Simulation summary

With PBE, we obtain for orthorhombic Ir$_3$O$_8$Ru (space group #65) a lattice constant a of 6.412 Å, a lattice constant b of 6.414 Å and a lattice constant c of 6.349 Å.
Calculations on the (010) surface of CdP4 (space group P21/c) (5.1 Å film) with PBEsol yield a mean distance to the nearest neighbour of 2.224 Å, a distance between the film's outermost nuclei of 3.631 Å and a shortest distance between two atoms of 2.078 Å.
Calculations on orthorhombic Ge$_2$HfO$_8$Sn (space group #21) with HSE06@PBE yield a theoretical widest gap near the Fermi level of 3.501 eV and a theoretical gap between filled and empty levels of 3.501 eV.
With PET-OMat-S (machine-learned potential), we obtain for a neutral Ge vacancy (next to 3 Ge and 1 Sn) in SnGe3 (space group R3m) (28-atom cell, Sn-rich) a defect formation energy of 1.64 eV.
Calculations on a neutral H interstitial in HfZr3CN3 (space group R3m) (32-atom cell, from the pure elements) with PBE yield a defect formation energy of 1.30 eV.
Calculations on cubic CaMg$_3$Se$_4$ (space group #221) with PBEsol yield a bulk modulus of 61 GPa.
With HSE06, we obtain for a (10-10) film of Sc2AlN3 (about 8 Å thick ({211} on the underlying cubic axes), with Y for the outermost Sc) an ionization energy of 3.53 eV.
Calculations on the (010) surface plane of MnP-type PtSi (7.2 Å thick film) with PET-OMAD-S (machine-learned potential) yield a surface energy of 1.70 J/m2.